| Crystal | Symmetry | System | Theory | Result |
|---|---|---|---|---|
| CaCu2Zn2B | P4/mmm | - | r²SCAN | density of states within about 0.2 eV of the Fermi level 0.241 states/eV per atom; Drude plasma energy (mean over directions) 4.740 eV; Drude plasma energy (in the basal plane) 5.326 eV; Drude plasma energy (along c) 3.265 eV; resistivity times mean free path, ρλ (mean over directions) 16.41 10⁻¹⁶ Ω m²; resistivity times mean free path, ρλ (in the basal plane) 13.05 10⁻¹⁶ Ω m² |
| Sr4As2N | I4/mmm | on the lattice of Sr4Au2N | optB88-vdW | density of states within about 0.2 eV of the Fermi level 0.743 states/eV per atom |
| indium(II) selenide (InSe) | I4/mmm | - | rVV10 | density of states within about 0.2 eV of the Fermi level 0.216 states/eV per atom; mean Fermi velocity 4.735 10⁵ m/s; energy relative to the R3m structure 31.00 meV/atom |
| CoTeI | Pmmn | at 3 GPa | rVV10 | density of states within about 0.2 eV of the Fermi level 0.585 states/eV per atom |
| NbW3 | P4/mmm | - | OFR2 | density of states within about 0.2 eV of the Fermi level 0.382 states/eV per atom; mean Fermi velocity 7.855 10⁵ m/s |
| TiPtSi | P63mc | - | HSE06 | density of states within about 0.2 eV of the Fermi level 0.249 states/eV per atom; shear modulus (Hill average) 82.01 GPa; Young's modulus (Hill average) 213.4 GPa; elastic constant C11 337.0 GPa; elastic constant C12 171.2 GPa; elastic constant C13 111.3 GPa |
| Ti2PtCuAl4 | Amm2 | - | optB86b-vdW | density of states within about 0.2 eV of the Fermi level 0.757 states/eV per atom |
| CoV | Pm-3m | - | WC | density of states within about 0.2 eV of the Fermi level 1.043 states/eV per atom; mean Fermi velocity 2.586 10⁵ m/s; spin polarisation near the Fermi level 71.46 %; largest spin moment on one atom 1.230 μB |